At the r²SCAN + SOC level, TiBi₂O₅ (Cmcm, #63) shows a valence-band spin-splitting energy of 0.00 meV, a valence-band spin-splitting constant of 0.00 eV Å, a spin-splitting energy ΔE (CB) of 0.00 meV and a coefficient α of the linear-in-k spin splitting in the conduction band of 0.00 eV Å.
At the r²SCAN + SOC level, Cs2RbScF6 (Fm-3m) shows a valence-band spin-splitting energy of 0.00 meV, a valence-band spin-splitting constant of 0.00 eV Å, a spin-splitting energy ΔE (CB) of 0.00 meV and a coefficient α of the linear-in-k spin splitting in the conduction band of 0.00 eV Å.
At the r²SCAN + SOC level, GePoO4 (I41/amd) shows a valence-band spin-splitting energy of 0.00 meV, a valence-band spin-splitting constant of 0.00 eV Å, a spin-splitting energy ΔE (CB) of 0.00 meV and a coefficient α of the linear-in-k spin splitting in the conduction band of 0.00 eV Å.
At the r²SCAN + SOC level, TiCaSeO₆ (P-31c, #163) shows a valence-band spin-splitting energy of 0.00 meV, a valence-band spin-splitting constant of 0.00 eV Å, a spin-splitting energy ΔE (CB) of 0.00 meV and a coefficient α of the linear-in-k spin splitting in the conduction band of 0.00 eV Å.
According to r²SCAN + SOC, elpasolite Cs2LiYCl6 (Fm-3m) has a valence-band spin-splitting energy of 0.00 meV, a valence-band spin-splitting constant of 0.00 eV Å, a spin-orbit split-off energy of the conduction band of 0.052 eV, a spin-splitting energy ΔE (CB) of 0.00 meV and a coefficient α of the linear-in-k spin splitting in the conduction band of 0.00 eV Å.
At the r²SCAN + SOC level, Ga₂Si₂O₇ (C2/m, #12) shows a valence-band spin-splitting energy of 0.00 meV, a valence-band spin-splitting constant of 0.00 eV Å, a spin-splitting energy ΔE (CB) of 0.00 meV and a coefficient α of the linear-in-k spin splitting in the conduction band of 0.00 eV Å.
At the r²SCAN + SOC level, hexagonal perovskite Nb₄Ba₅O₁₅ shows a valence-band spin-splitting energy of 0.00 meV, a valence-band spin-splitting constant of 0.00 eV Å, a spin-splitting energy ΔE (CB) of 0.00 meV and a coefficient α of the linear-in-k spin splitting in the conduction band of 0.00 eV Å.
At the r²SCAN + SOC level, PdAgCsCl₆ (P312, #149) shows a valence-band spin-splitting energy of 6 meV and a spin-splitting energy ΔE (CB) of 1 meV.
According to r²SCAN + SOC, NaGe₃P₃ (Pmc2₁, #26) has a valence-band spin-splitting energy of 0.00 meV and a spin-splitting energy ΔE (CB) of 0.00 meV.
According to r²SCAN + SOC, KLiMgO2 (C2/m) has a valence-band spin-splitting energy of 0.00 meV, a valence-band spin-splitting constant of 0.00 eV Å, a spin-splitting energy ΔE (CB) of 0.00 meV and a coefficient α of the linear-in-k spin splitting in the conduction band of 0.00 eV Å.
According to r²SCAN + SOC, CsRbPb2F6 (Amm2) has a valence-band spin-splitting energy of 46 meV, a valence-band spin-splitting constant of 0.43 eV Å, a spin-splitting energy ΔE (CB) of 230 meV and a coefficient α of the linear-in-k spin splitting in the conduction band of 1.3 eV Å.
At the r²SCAN + SOC level, AgK₅I₄ (I4/mmm, #139) shows a valence-band spin-splitting energy of 0.00 meV, a valence-band spin-splitting constant of 0.00 eV Å, a spin-splitting energy ΔE (CB) of 0.00 meV and a coefficient α of the linear-in-k spin splitting in the conduction band of 0.00 eV Å.
At the r²SCAN + SOC level, Al₂CdBr₆Cl₂ (P-3, #147) shows a valence-band spin-splitting energy of 0.00 meV, a valence-band spin-splitting constant of 0.00 eV Å, a spin-splitting energy ΔE (CB) of 0.00 meV and a coefficient α of the linear-in-k spin splitting in the conduction band of 0.00 eV Å.
At the r²SCAN + SOC level, AuO₂F (C222₁, #20) shows a valence-band spin-splitting energy of 110 meV, a valence-band spin-splitting constant of 0.49 eV Å and a spin-splitting energy ΔE (CB) of 88 meV.
According to r²SCAN + SOC, KAlAs2O7 (P-1) has a valence-band spin-splitting energy of 0.00 meV, a valence-band spin-splitting constant of 0.00 eV Å, a spin-splitting energy ΔE (CB) of 0.00 meV and a coefficient α of the linear-in-k spin splitting in the conduction band of 0.00 eV Å.
According to r²SCAN + SOC, RhSO₄F (P-1, #2) has a valence-band spin-splitting energy of 0.00 meV, a valence-band spin-splitting constant of 0.00 eV Å, a spin-splitting energy ΔE (CB) of 0.00 meV and a coefficient α of the linear-in-k spin splitting in the conduction band of 0.00 eV Å.
At the r²SCAN + SOC level, LuRbSe₄ (P4/nbm, #125) shows a valence-band spin-splitting energy of 0.00 meV, a valence-band spin-splitting constant of 0.00 eV Å, a spin-splitting energy ΔE (CB) of 0.00 meV and a coefficient α of the linear-in-k spin splitting in the conduction band of 0.00 eV Å.
At the r²SCAN + SOC level, TlMgAsO₄·6H₂O (Pmn2₁, #31) shows a valence-band spin-splitting energy of 2 meV, a spin-splitting energy ΔE (CB) of 12 meV and a coefficient α of the linear-in-k spin splitting in the conduction band of 0.16 eV Å.
At the r²SCAN + SOC level, BaAlPbH (P3m1) shows a valence-band spin-splitting energy of 0.00 meV, a valence-band spin-splitting constant of 0.05 eV Å, a spin-splitting energy ΔE (CB) of 0.00 meV and a coefficient α of the linear-in-k spin splitting in the conduction band of 0.10 eV Å.
According to r²SCAN + SOC, Pb₄RaS₅ (Immm, #71) has a valence-band spin-splitting energy of 0.00 meV, a valence-band spin-splitting constant of 0.00 eV Å, a spin-splitting energy ΔE (CB) of 0.00 meV and a coefficient α of the linear-in-k spin splitting in the conduction band of 0.00 eV Å.
At the r²SCAN + SOC level, C10H8FNO2S (P-1) shows a valence-band spin-splitting energy of 0.00 meV, a valence-band spin-splitting constant of 0.00 eV Å, a spin-splitting energy ΔE (CB) of 0.00 meV and a coefficient α of the linear-in-k spin splitting in the conduction band of 0.00 eV Å.
According to r²SCAN + SOC, alpha-sodium azanide (Fddd, #70) has a valence-band spin-splitting energy of 0.00 meV, a valence-band spin-splitting constant of 0.00 eV Å, a spin-splitting energy ΔE (CB) of 0.00 meV and a coefficient α of the linear-in-k spin splitting in the conduction band of 0.00 eV Å.
According to r²SCAN + SOC, Rb2LiLuCl6 (Fm-3m) has a valence-band spin-splitting energy of 0.00 meV, a valence-band spin-splitting constant of 0.00 eV Å, a spin-orbit split-off energy of the conduction band of 0.18 eV, a spin-splitting energy ΔE (CB) of 0.00 meV and a coefficient α of the linear-in-k spin splitting in the conduction band of 0.00 eV Å.
According to r²SCAN + SOC, V₂Te₂O₉ (P2₁/c, #14) has a valence-band spin-splitting energy of 0.00 meV, a valence-band spin-splitting constant of 0.00 eV Å, a spin-splitting energy ΔE (CB) of 0.00 meV and a coefficient α of the linear-in-k spin splitting in the conduction band of 0.00 eV Å.